Relaxed structures from a DFT study of Br on Se's site in MgZnSe2 (P-4m2)

They can include metastable forms and reference structures, such as a clean host or a free molecule. Learned potentials proposed many of the starting structures, and made any amorphous part.

A periodic cell (BrMg12Se23Zn12, charge +1), relaxed in r2SCAN+rVV10:
48
Lattice="-4.0806 -8.1612 -5.8158 4.0806 -8.1612 5.8158 -8.1612 4.0806 5.8158" pbc="T T T"
Zn -6.405 -6.127 -2.743
Se -2.055 -12.249 -1.54
Se -6.116 -8.185 -1.53
Se -2.044 -8.179 -1.519
Se -6.108 -4.064 -1.532
Se -2.041 -4.054 -1.513
Mg 0.006 -8.178 0.019
Mg -4.085 -8.136 0.013
Mg -8.152 -4.097 0.005
Mg -4.081 -4.109 0.019
Br 0.003 -14.285 1.513
Se -4.09 -10.193 1.505
Se -0.001 -10.233 1.533
Se -8.143 -6.131 1.518
Se -4.08 -6.125 1.544
Se -0.004 -6.121 1.513
Se -8.104 -2.032 1.491
Se -4.078 -2.05 1.51
Se 0.012 -2.01 1.529
Zn -6.126 -10.201 2.883
Zn -2.064 -10.179 2.878
Zn -10.173 -6.132 2.883
Zn -6.117 -6.123 2.919
Zn -2.029 -6.121 2.907
Zn -2.048 -2.065 2.876
Zn -6.084 -2.045 2.927
Zn -9.896 -2.034 3.094
Se -6.095 -12.232 4.28
Se -6.11 -8.177 4.287
Se -2.037 -8.165 4.278
Se 2.031 -8.152 4.276
Se -6.134 -4.084 4.294
Se -2.044 -4.078 4.278
Se -6.119 0.003 4.289
Mg -8.165 -8.1 5.739
Mg -0.005 -8.187 5.798
Mg -4.07 -8.135 5.801
Mg -4.085 -4.075 5.796
Mg -0.012 -4.055 5.795
Mg -8.143 0.015 5.833
Mg -4.088 -0.013 5.819
Se -4.08 -6.109 7.327
Se -0.046 -6.12 7.295
Se -4.081 -2.048 7.331
Zn -6.103 -6.107 8.697
Zn -2.063 -6.124 8.724
Zn -6.122 -2.039 8.692
Mg -4.072 -4.144 11.548

A periodic cell (BrMg12Se23Zn12, charge -1), relaxed in r2SCAN+rVV10 with forces of up to 0.12 eV/Å left:
48
Lattice="-4.0806 -8.1612 -5.8158 4.0806 -8.1612 5.8158 -8.1612 4.0806 5.8158" pbc="T T T"
Zn -2.076 -10.276 -2.959
Zn -6.356 -6.142 -2.821
Se -2.131 -8.287 -1.625
Se -6.097 -8.195 -1.574
Se -6.112 -4.084 -1.583
Se -2.168 -3.949 -1.585
Se -1.998 -12.248 -1.492
Mg -4.07 -12.192 -0.034
Mg -8.113 -8.165 -0.003
Mg -4.045 -8.172 -0.041
Mg -8.137 -4.126 -0.029
Mg -4.084 -4.032 0.018
Se -0.03 -10.054 1.444
Se -0.006 -2.183 1.427
Se -8.156 -2.061 1.353
Br -0.068 -14.285 1.485
Se -4.111 -10.189 1.531
Se -8.125 -6.145 1.524
Se -4.033 -6.132 1.49
Se -4.186 -2.046 1.611
Se 0.055 -6.108 1.669
Zn -2.045 -2.074 2.798
Zn -6.136 -10.197 2.924
Zn -2.034 -10.172 2.857
Zn 1.96 -10.121 2.901
Zn -6.065 -6.161 2.887
Zn -2.015 -6.109 2.931
Zn 2.083 -6.121 2.985
Zn -6.351 -2.047 3.074
Zn -8.936 -2.035 3.776
Se -6.128 -12.225 4.297
Se -6.118 -8.176 4.303
Se -2.042 -8.161 4.285
Se -6.043 -4.19 4.295
Se -2.034 -4.052 4.29
Se -6.031 0.099 4.293
Se 2.039 -8.139 4.352
Mg -8.2 -0.229 5.646
Mg -8.198 -3.844 5.659
Mg -0.029 -8.232 5.843
Mg -8.136 -8.053 5.828
Mg -4.067 -8.137 5.816
Mg -4.055 -4.092 5.83
Mg -8.151 3.977 5.816
Se -0.056 -6.103 7.272
Se -4.078 -2.042 7.348
Se -4.108 -6.111 7.36
Zn -2.065 -6.086 8.717

A periodic cell (BrMg12Se23Zn12, atomic moments summing to 0.5 μB), relaxed in r2SCAN+rVV10:
48
Lattice="-4.0806 -8.1612 -5.8158 4.0806 -8.1612 5.8158 -8.1612 4.0806 5.8158" pbc="T T T"
Zn -6.357 -6.134 -2.805
Se -2.095 -8.257 -1.553
Se -6.116 -4.08 -1.557
Se -2.035 -12.259 -1.518
Se -6.11 -8.181 -1.547
Se -2.103 -3.978 -1.546
Mg -4.088 -12.211 -0.023
Mg -4.074 -8.157 0
Mg -8.148 -4.106 -0.002
Mg -4.085 -4.083 0.009
Se -8.085 -2.046 1.446
Br -0.058 -14.287 1.501
Se -4.096 -10.198 1.528
Se -0.016 -10.153 1.486
Se -8.139 -6.14 1.52
Se -4.071 -6.126 1.525
Se 0.022 -2.088 1.48
Se -4.064 -2.044 1.534
Se 0.019 -6.115 1.582
Zn -6.128 -10.198 2.904
Zn -2.042 -10.18 2.877
Zn 2.01 -10.15 2.88
Zn -10.196 -6.171 2.88
Zn -6.106 -6.134 2.913
Zn -2.027 -6.119 2.909
Zn -2.008 -2.06 2.859
Zn -6.113 -2.045 2.92
Zn -9.177 -2.033 3.639
Se -6.118 -12.226 4.3
Se -6.121 -8.176 4.303
Se -2.048 -8.161 4.278
Se 2.035 -8.144 4.301
Se -6.1 -4.106 4.281
Se -2.042 -4.07 4.278
Se -6.092 0.023 4.277
Mg -0.017 -8.193 5.805
Mg -8.164 -8.099 5.792
Mg -4.073 -8.139 5.818
Mg -4.076 -4.075 5.808
Mg -8.191 -3.994 5.758
Mg -8.187 -0.083 5.75
Mg -4.072 -0.01 5.81
Mg -8.166 4.017 5.784
Se -4.096 -6.104 7.34
Se -0.058 -6.115 7.297
Se -4.079 -2.042 7.342
Zn -2.072 -6.106 8.732
Zn -6.107 -2.041 8.739

A periodic cell (BrMg12Se23Zn12, charge -1), relaxed in r2SCAN+rVV10:
48
Lattice="-4.0806 -8.1612 -5.8158 4.0806 -8.1612 5.8158 -8.1612 4.0806 5.8158" pbc="T T T"
Zn -1.933 -10.185 -2.719
Zn -6.521 -6.248 -2.733
Se -2.025 -8.04 -1.658
Se -6.15 -4.137 -1.567
Se -2.005 -3.973 -1.454
Se -1.829 -12.281 -1.405
Se -6.137 -8.26 -1.444
Mg -3.948 -8.203 -0.075
Mg -0.077 -8.166 -0.096
Mg -0.078 -0.22 -0.056
Mg -3.979 -12.295 -0.043
Mg -8.165 -4.077 0.012
Mg -4.077 -4.1 -0.047
Mg 0.016 -4.111 0.039
Se -4.027 -6.145 1.448
Br -0.511 -14.53 1.458
Se -4.11 -10.254 1.461
Se -0.096 -10.159 1.501
Se 0.035 -6.166 1.529
Se -8.174 -6.137 1.495
Se -7.931 -2.101 1.523
Se -3.979 -2.079 1.524
Se 0.121 -2.107 1.604
Zn -6.155 -10.247 2.826
Zn -6.091 -6.1 2.78
Zn -2.111 -10.202 2.883
Zn 1.925 -10.177 2.894
Zn -2.021 -6.17 2.884
Zn -5.99 -2.103 2.935
Zn -1.957 -2.093 2.892
Zn 2.051 -6.083 2.954
Se -6.095 -8.162 4.072
Se -6.162 -12.234 4.319
Se -2.114 -8.186 4.304
Se 1.973 -8.149 4.283
Se -6.087 -4.153 4.301
Se -1.983 -4.137 4.29
Se -6.112 -0.034 4.314
Mg -4.226 -8.26 5.805
Mg -0.062 -8.214 5.815
Mg -4.046 -4.178 5.799
Mg -4.106 -0.052 5.869
Mg -7.796 -8.227 5.978
Se -4.159 -6.186 7.345
Se -0.189 -6.153 7.328
Se -4.126 -2.133 7.309
Zn -6.041 -9.011 7.807
Zn -2.175 -6.145 8.761

A periodic cell (BrMg24Se47Zn24, charge +1), relaxed in r2SCAN+rVV10:
96
Lattice="0 8.1612 11.6317 8.1612 -12.2419 0 8.1612 12.2419 0" pbc="T T T"
Mg 4.082 -4.078 0
Mg 8.164 -4.085 0.008
Mg 12.246 -4.083 -0.001
Mg 8.166 -0.015 0.005
Mg 8.162 4.092 0.004
Mg 8.165 8.161 0.011
Br 8.168 -10.202 1.517
Se 8.165 -6.145 1.54
Se 8.162 -2.05 1.536
Se 4.095 -2.044 1.535
Se 12.235 -2.046 1.529
Se 4.134 2.04 1.503
Se 8.167 2.039 1.518
Se 12.2 2.039 1.495
Se 4.095 6.125 1.533
Se 8.164 6.125 1.536
Se 12.233 6.126 1.531
Se 8.167 10.22 1.541
Zn 6.105 -6.107 2.895
Zn 10.224 -6.104 2.897
Zn 6.131 -2.047 2.918
Zn 10.198 -2.048 2.911
Zn 6.167 2.043 2.932
Zn 10.17 2.038 2.926
Zn 6.131 6.122 2.916
Zn 10.197 6.122 2.916
Zn 6.106 10.18 2.893
Zn 10.224 10.18 2.901
Zn 2.363 2.043 3.112
Zn 13.988 2.037 3.091
Se 6.123 -4.093 4.293
Se 10.205 -4.088 4.293
Se 2.042 -0.019 4.305
Se 6.118 -0.001 4.291
Se 10.209 -0.006 4.289
Se 14.287 -0.02 4.3
Se 2.048 4.103 4.309
Se 6.126 4.082 4.297
Se 10.21 4.078 4.291
Se 14.287 4.094 4.304
Se 6.129 8.165 4.291
Se 10.201 8.164 4.294
Mg 8.164 -4.077 5.816
Mg 4.101 -0.013 5.846
Mg 8.163 0.004 5.815
Mg 12.225 -0.014 5.839
Mg 8.17 4.076 5.826
Mg 12.225 4.086 5.846
Mg 8.164 8.148 5.824
Mg 12.241 8.149 5.818
Mg 4.087 8.155 5.816
Mg 4.109 4.095 5.851
Mg 8.162 12.256 5.854
Mg 8.165 16.316 5.856
Se 8.167 -6.112 7.349
Se 8.164 -2.038 7.339
Se 4.078 2.039 7.348
Se 12.251 2.034 7.349
Se 8.164 6.112 7.35
Se 4.092 10.191 7.346
Se 8.163 10.198 7.335
Se 12.233 10.187 7.345
Se 8.165 2.033 7.351
Se 4.088 6.13 7.36
Se 12.245 6.122 7.359
Se 8.162 14.287 7.362
Zn 6.12 -2.044 8.699
Zn 10.206 -2.042 8.7
Zn 6.122 2.044 8.724
Zn 10.206 2.043 8.726
Zn 2.047 6.115 8.73
Zn 6.133 6.114 8.738
Zn 10.199 6.109 8.731
Zn 14.285 6.113 8.728
Zn 6.131 10.197 8.727
Zn 10.195 10.195 8.728
Zn 6.122 14.284 8.74
Zn 10.205 14.286 8.736
Se 6.107 -0.016 10.102
Se 10.22 -0.016 10.106
Se 2.04 4.085 10.114
Se 6.125 4.071 10.115
Se 10.204 4.07 10.116
Se 14.29 4.084 10.116
Se 2.057 8.174 10.109
Se 6.134 8.162 10.108
Se 10.198 8.155 10.103
Se 14.276 8.172 10.106
Se 6.129 12.237 10.104
Se 10.194 12.238 10.1
Mg 8.161 0.076 11.557
Mg 4.105 8.133 11.628
Mg 12.226 8.13 11.621
Mg 4.103 12.272 11.627
Mg 12.221 12.273 11.621
Mg 8.166 20.324 11.56

A periodic cell (BrMg24Se47Zn24, atomic moments summing to 0.5 μB), relaxed in r2SCAN+rVV10:
96
Lattice="0 8.1612 11.6317 8.1612 -12.2419 0 8.1612 12.2419 0" pbc="T T T"
Br 8.103 -10.21 1.503
Se 8.156 -6.123 1.508
Se 4.092 -2.059 1.519
Se 8.172 -2.037 1.505
Se 12.238 -2.034 1.507
Se 4.141 2.04 1.46
Se 8.175 2.036 1.516
Se 12.199 2.041 1.49
Se 4.088 6.141 1.519
Se 8.164 6.124 1.506
Se 12.234 6.118 1.51
Se 8.149 10.21 1.508
Zn 6.109 -6.104 2.882
Zn 10.206 -6.049 2.89
Zn 6.137 -2.049 2.895
Zn 10.2 -2.012 2.893
Zn 6.132 2.036 2.915
Zn 10.176 2.039 2.914
Zn 6.133 6.129 2.898
Zn 10.195 6.095 2.897
Zn 10.208 10.136 2.884
Zn 6.11 10.186 2.885
Zn 14.049 2.039 3.029
Zn 3.055 2.041 3.657
Se 6.125 -4.088 4.28
Se 10.205 -4.03 4.282
Se 6.144 -0.027 4.277
Se 10.207 0.01 4.292
Se 14.278 -0.011 4.286
Se 6.138 4.1 4.273
Se 10.205 4.068 4.29
Se 14.279 4.093 4.284
Se 1.984 4.191 4.27
Se 10.204 8.118 4.28
Se 6.122 8.171 4.28
Se 10.149 12.134 4.271
Mg 8.164 -4.079 5.804
Mg 8.16 -0.004 5.815
Mg 12.233 -0.014 5.824
Mg 4.057 0.087 5.76
Mg 4.053 3.998 5.762
Mg 0.006 4.092 5.826
Mg 8.157 4.078 5.812
Mg 12.232 4.095 5.824
Mg 4.081 8.138 5.81
Mg 8.164 8.163 5.804
Mg 12.243 8.189 5.808
Mg 8.169 12.243 5.826
Se 8.157 -6.108 7.344
Se 8.166 -2.044 7.341
Se 8.157 2.036 7.343
Se 12.246 2.04 7.33
Se 4.083 6.082 7.308
Se 8.162 6.121 7.328
Se 12.247 6.14 7.334
Se 4.084 10.185 7.335
Se 8.152 10.198 7.339
Se 12.248 10.247 7.304
Se 8.179 14.29 7.335
Se 4.088 2.04 7.406
Zn 6.108 -2.032 8.689
Zn 10.207 -2.044 8.71
Zn 6.128 2.043 8.748
Zn 10.2 2.04 8.712
Zn 2.056 6.123 8.697
Zn 6.11 6.119 8.694
Zn 10.2 6.127 8.705
Zn 14.282 6.127 8.719
Zn 6.119 10.196 8.726
Zn 10.216 10.21 8.691
Zn 6.131 14.286 8.703
Zn 10.209 14.285 8.748
Se 6.125 -0.019 10.111
Se 10.213 -0.007 10.103
Se 2.035 4.099 10.103
Se 6.131 4.095 10.101
Se 10.209 4.083 10.087
Se 14.28 4.083 10.088
Se 6.121 8.148 10.09
Se 2.051 8.164 10.102
Se 10.197 8.17 10.081
Se 14.273 8.178 10.092
Se 10.186 12.229 10.102
Se 6.122 12.251 10.086
Mg 8.167 0.038 11.593
Mg 4.084 4.078 11.611
Mg 8.169 4.09 11.612
Mg 12.244 4.085 11.614
Mg 4.096 8.14 11.629
Mg 12.226 8.149 11.605
Mg 8.159 8.167 11.613
Mg 8.15 12.233 11.627
Mg 4.098 12.264 11.63
Mg 12.227 12.259 11.605
Mg 8.155 16.322 11.613
Mg 8.158 20.359 11.575

A periodic cell (BrMg12Se23Zn12, charge +1), relaxed in HSE06:
48
Lattice="-4.0806 -8.1612 -5.8158 4.0806 -8.1612 5.8158 -8.1612 4.0806 5.8158" pbc="T T T"
Zn -6.405 -6.126 -2.74
Se -2.055 -12.249 -1.535
Se -6.115 -8.185 -1.524
Se -2.044 -8.18 -1.514
Se -6.108 -4.064 -1.527
Se -2.041 -4.054 -1.508
Mg 0.007 -8.178 0.019
Mg -4.086 -8.136 0.013
Mg -8.151 -4.097 0.005
Mg -4.082 -4.109 0.02
Br 0.002 -14.285 1.509
Se -4.089 -10.193 1.5
Se -0.002 -10.233 1.528
Se -8.144 -6.131 1.512
Se -4.079 -6.125 1.539
Se -0.006 -6.121 1.508
Se -8.105 -2.032 1.486
Se -4.077 -2.05 1.504
Se 0.011 -2.01 1.524
Zn -6.126 -10.2 2.882
Zn -2.065 -10.179 2.88
Zn -10.174 -6.132 2.883
Zn -6.117 -6.122 2.918
Zn -2.029 -6.121 2.909
Zn -2.049 -2.065 2.878
Zn -6.084 -2.044 2.925
Zn -9.897 -2.034 3.094
Se -6.094 -12.231 4.284
Se -6.11 -8.177 4.291
Se -2.037 -8.165 4.284
Se 2.03 -8.152 4.281
Se -6.133 -4.083 4.298
Se -2.043 -4.079 4.284
Se -6.118 0.004 4.293
Mg -8.165 -8.1 5.739
Mg -0.006 -8.187 5.798
Mg -4.069 -8.135 5.8
Mg -4.084 -4.075 5.795
Mg -0.013 -4.055 5.795
Mg -8.143 0.015 5.833
Mg -4.087 -0.014 5.819
Se -4.081 -6.11 7.321
Se -0.046 -6.12 7.289
Se -4.081 -2.049 7.326
Zn -6.104 -6.108 8.696
Zn -2.063 -6.123 8.723
Zn -6.123 -2.039 8.692
Mg -4.072 -4.144 11.548

A periodic cell (BrMg12Se23Zn12, net moment 1 μB), relaxed in HSE06:
48
Lattice="-4.0806 -8.1612 -5.8158 4.0806 -8.1612 5.8158 -8.1612 4.0806 5.8158" pbc="T T T"
Zn -6.357 -6.134 -2.803
Se -6.116 -4.08 -1.552
Se -2.035 -12.259 -1.512
Se -2.095 -8.257 -1.548
Se -6.11 -8.181 -1.541
Se -2.103 -3.978 -1.541
Mg -4.089 -12.211 -0.023
Mg -4.075 -8.158 0
Mg -8.147 -4.106 -0.002
Mg -4.085 -4.083 0.009
Se -8.086 -2.046 1.44
Br -0.059 -14.287 1.496
Se -4.095 -10.198 1.523
Se -0.018 -10.153 1.481
Se -8.14 -6.141 1.515
Se -4.07 -6.126 1.52
Se 0.021 -2.089 1.476
Se -4.064 -2.045 1.528
Se 0.017 -6.115 1.577
Zn -6.128 -10.197 2.903
Zn -2.042 -10.18 2.88
Zn 2.009 -10.15 2.88
Zn -10.197 -6.172 2.88
Zn -6.105 -6.134 2.911
Zn -2.028 -6.119 2.911
Zn -2.008 -2.06 2.861
Zn -6.112 -2.044 2.919
Zn -9.177 -2.034 3.639
Se -6.117 -12.225 4.304
Se -6.12 -8.175 4.307
Se -2.048 -8.162 4.284
Se 2.035 -8.144 4.306
Se -6.099 -4.105 4.286
Se -2.041 -4.07 4.284
Se -6.091 0.024 4.281
Mg -0.017 -8.193 5.805
Mg -8.163 -8.099 5.792
Mg -4.071 -8.14 5.817
Mg -4.075 -4.076 5.807
Mg -8.19 -3.994 5.758
Mg -8.187 -0.083 5.75
Mg -4.071 -0.01 5.81
Mg -8.165 4.017 5.784
Se -4.096 -6.104 7.334
Se -0.058 -6.115 7.292
Se -4.08 -2.043 7.337
Zn -2.072 -6.106 8.731
Zn -6.108 -2.042 8.739

A periodic cell (BrMg12Se23Zn12, charge -1), relaxed in HSE06:
48
Lattice="-4.0806 -8.1612 -5.8158 4.0806 -8.1612 5.8158 -8.1612 4.0806 5.8158" pbc="T T T"
Zn -2.08 -10.278 -2.964
Zn -6.353 -6.139 -2.817
Se -2.131 -8.294 -1.613
Se -6.092 -8.198 -1.568
Se -6.106 -4.08 -1.572
Se -2.173 -3.945 -1.569
Se -1.993 -12.248 -1.486
Mg -4.064 -12.19 -0.035
Mg -8.11 -8.162 -0.002
Mg -4.043 -8.174 -0.037
Mg -8.138 -4.129 -0.03
Mg -4.085 -4.025 0.027
Se -8.154 -2.062 1.342
Se -0.021 -10.05 1.432
Se -0.007 -2.189 1.417
Br -0.071 -14.284 1.474
Se -4.108 -10.189 1.529
Se -8.127 -6.144 1.52
Se -4.034 -6.132 1.482
Se -4.193 -2.045 1.613
Se 0.051 -6.108 1.666
Zn -2.048 -2.075 2.793
Zn -6.137 -10.201 2.921
Zn -2.024 -10.172 2.852
Zn 1.959 -10.123 2.9
Zn -6.065 -6.158 2.882
Zn -2.018 -6.109 2.932
Zn 2.079 -6.122 2.986
Zn -6.366 -2.045 3.088
Zn -8.971 -2.033 3.754
Se -6.13 -12.229 4.304
Se -6.117 -8.175 4.304
Se -2.04 -8.163 4.291
Se -6.039 -4.191 4.304
Se -2.031 -4.05 4.296
Se -6.03 0.102 4.303
Se 2.04 -8.14 4.36
Mg -8.197 -0.238 5.643
Mg -8.194 -3.833 5.654
Mg -0.026 -8.24 5.845
Mg -4.067 -8.134 5.816
Mg -8.133 -8.048 5.827
Mg -4.05 -4.092 5.832
Mg -8.153 3.972 5.819
Se -0.049 -6.104 7.259
Se -4.082 -2.041 7.34
Se -4.107 -6.11 7.358
Zn -2.059 -6.087 8.712

A periodic cell (BrMg12Se23Zn12, charge +1), relaxed in DD-RSH-CAM:
48
Lattice="-4.0806 -8.1612 -5.8158 4.0806 -8.1612 5.8158 -8.1612 4.0806 5.8158" pbc="T T T"
Zn -6.405 -6.127 -2.741
Se -2.055 -12.249 -1.523
Se -6.115 -8.185 -1.511
Se -2.044 -8.18 -1.502
Se -6.108 -4.064 -1.514
Se -2.041 -4.054 -1.496
Mg 0.007 -8.178 0.019
Mg -4.085 -8.136 0.013
Mg -8.152 -4.097 0.005
Mg -4.081 -4.109 0.02
Br 0.002 -14.285 1.496
Se -4.089 -10.193 1.487
Se -0.002 -10.233 1.515
Se -8.144 -6.131 1.499
Se -4.08 -6.125 1.526
Se -0.005 -6.121 1.495
Se -8.105 -2.032 1.473
Se -4.077 -2.05 1.492
Se 0.011 -2.01 1.511
Zn -6.126 -10.2 2.882
Zn -2.065 -10.179 2.88
Zn -10.174 -6.132 2.883
Zn -6.117 -6.121 2.918
Zn -2.029 -6.12 2.909
Zn -2.048 -2.065 2.878
Zn -6.084 -2.043 2.926
Zn -9.897 -2.034 3.094
Se -6.094 -12.231 4.297
Se -6.11 -8.176 4.304
Se -2.037 -8.165 4.296
Se 2.031 -8.152 4.293
Se -6.133 -4.083 4.311
Se -2.043 -4.078 4.296
Se -6.119 0.004 4.306
Mg -8.165 -8.1 5.739
Mg -0.005 -8.187 5.798
Mg -4.069 -8.135 5.801
Mg -4.084 -4.075 5.796
Mg -0.012 -4.056 5.795
Mg -8.143 0.015 5.832
Mg -4.087 -0.014 5.819
Se -4.081 -6.11 7.308
Se -0.046 -6.12 7.277
Se -4.081 -2.049 7.313
Zn -6.104 -6.108 8.696
Zn -2.064 -6.123 8.723
Zn -6.123 -2.039 8.692
Mg -4.072 -4.144 11.548

A periodic cell (BrMg12Se23Zn12, net moment 1 μB), relaxed in DD-RSH-CAM:
48
Lattice="-4.0806 -8.1612 -5.8158 4.0806 -8.1612 5.8158 -8.1612 4.0806 5.8158" pbc="T T T"
Zn -6.342 -6.132 -2.808
Se -2.03 -12.255 -1.493
Se -2.103 -8.26 -1.532
Se -6.108 -8.185 -1.529
Se -6.117 -4.076 -1.532
Se -2.112 -3.979 -1.523
Mg -4.083 -12.21 -0.02
Mg -4.078 -8.16 0.001
Mg -8.151 -4.11 -0.001
Mg -4.089 -4.082 0.013
Se -8.09 -2.045 1.419
Br -0.056 -14.286 1.48
Se -4.103 -10.198 1.509
Se -0.012 -10.15 1.465
Se -8.132 -6.143 1.503
Se -4.066 -6.129 1.502
Se 0.021 -2.092 1.455
Se -4.069 -2.043 1.51
Se 0.015 -6.116 1.569
Zn -6.133 -10.201 2.908
Zn -2.042 -10.183 2.873
Zn 2.012 -10.146 2.881
Zn -10.196 -6.173 2.871
Zn -6.098 -6.133 2.914
Zn -2.031 -6.115 2.921
Zn -2.009 -2.064 2.857
Zn -6.114 -2.042 2.918
Zn -9.198 -2.035 3.621
Se -6.12 -12.231 4.321
Se -6.121 -8.176 4.324
Se -2.048 -8.166 4.301
Se 2.038 -8.141 4.329
Se -6.101 -4.103 4.301
Se -2.039 -4.065 4.308
Se -6.094 0.023 4.299
Mg -8.189 -0.093 5.744
Mg -0.015 -8.192 5.807
Mg -8.16 -8.098 5.795
Mg -4.074 -8.135 5.819
Mg -4.077 -4.077 5.807
Mg -8.192 -3.986 5.752
Mg -4.071 -0.01 5.807
Mg -8.163 4.016 5.788
Se -4.092 -6.101 7.322
Se -0.048 -6.113 7.273
Se -4.08 -2.042 7.316
Zn -2.065 -6.109 8.729
Zn -6.104 -2.039 8.742

A periodic cell (BrMg12Se23Zn12, charge -1), relaxed in DD-RSH-CAM with forces of up to 0.10 eV/Å left:
48
Lattice="-4.0806 -8.1612 -5.8158 4.0806 -8.1612 5.8158 -8.1612 4.0806 5.8158" pbc="T T T"
Zn -6.339 -6.141 -2.824
Se -2.138 -8.296 -1.596
Se -6.091 -8.199 -1.555
Se -6.109 -4.081 -1.56
Se -2.18 -3.942 -1.55
Se -1.991 -12.248 -1.469
Mg -4.063 -12.191 -0.033
Mg -8.105 -8.161 0
Mg -4.049 -8.175 -0.035
Mg -8.139 -4.129 -0.031
Mg -4.095 -4.025 0.03
Se -8.157 -2.062 1.324
Se -0.022 -10.048 1.416
Se -0.008 -2.19 1.402
Br -0.061 -14.283 1.467
Se -4.107 -10.19 1.516
Se -8.125 -6.142 1.507
Se -4.034 -6.132 1.465
Se -4.199 -2.045 1.603
Se 0.048 -6.108 1.657
Zn -10.24 -6.199 2.848
Zn -2.049 -2.075 2.796
Zn -6.136 -10.201 2.92
Zn -2.023 -10.172 2.855
Zn 1.96 -10.122 2.897
Zn -6.063 -6.161 2.882
Zn -2.023 -6.108 2.936
Zn 2.081 -6.123 2.985
Zn -6.369 -2.045 3.092
Zn -9.007 -2.032 3.728
Se -6.132 -12.227 4.32
Se -6.119 -8.177 4.319
Se -2.041 -8.163 4.306
Se -6.03 -4.197 4.317
Se -2.029 -4.048 4.312
Se -6.019 0.108 4.315
Se 2.041 -8.141 4.378
Mg -8.188 -3.83 5.649
Mg -8.19 -0.241 5.637
Mg -0.028 -8.239 5.847
Mg -8.131 -8.051 5.832
Mg -4.069 -8.135 5.815
Mg -4.047 -4.094 5.833
Mg -8.151 3.976 5.824
Se -0.041 -6.104 7.245
Se -4.105 -6.112 7.345
Se -4.08 -2.041 7.325
Zn -2.055 -6.084 8.71
